Computed values

WC predicts that TiSiC2 (R3m) (+2% biaxial strain in the (0001) plane) (remark: doubtful) has a CBM effective mass of 0.97 m0. optB86b-vdW predicts that ScInO3 (scandium indium oxide) (R32) (+3% biaxial strain in the (0001) plane, other dimensions held) has a CBM effective mass of 0.34 m0. GLLB-SC gives ordered MoS1.5Te0.5 (P3m1) (-4.5% biaxial strain in the (0001) plane) a CBM effective mass of 0.50 m0. vdW-DF-C09 predicts that GaBN2 (Aem2) (remark: doubtful) has a CBM effective mass of 0.67 m0. DFT (PBE) predicts that Tl2ZnTiS4 (thallium zinc titanium sulfide) (C2/m) (remark: doubtful) has a CBM effective mass of 0.59 m0. DFT (PBEsol) predicts that RbMg2AsSe (I-4m2) (on the lattice of RbCd2AsSe) has a CBM effective mass of 0.13 m0. DFT (r2SCAN) gives cubic Ba2BiTaO6 (Fm-3m) (+1% uniaxial strain along [111]) a CBM effective mass of 0.74 m0. DFT (LDA) predicts that In4Te2SeS (Pm) has a CBM effective mass of 0.22 m0. DFT (LDA) predicts that WMo3S3Te5 (Pm) (at 2 GPa) has a CBM effective mass of 0.55 m0. DFT (PBE) gives HfSnO4 (hafnium tin oxide) (P-4m2) (at 3 GPa) a CBM effective mass of 0.29 m0. DFT (PBE) predicts that Al4SbPAs2 (Pm) (remark: doubtful) has a CBM effective mass of 0.16 m0. DFT (r2SCAN) gives Y2ScAlO6 (yttrium scandium aluminum oxide) (P-6m2) a CBM effective mass of 0.88 m0.